{"compound": "Sc8CTe3Se3", "space_group": "R-3m, No. 166", "method": "r2SCAN", "bare conduction-electron plasma energy Ep [eV]": 2.27, "unscreened plasma energy (minimum over polarisation directions) [eV]": 1.71, "lowest plasmon energy [eV]": 16.66, "plasmonic FOM (−Re ε/Im ε) at 633 nm": 0.05, "solar absorptance of an opaque sample [%]": 57, "visible light transmittance of a 10 nm film [%]": 58}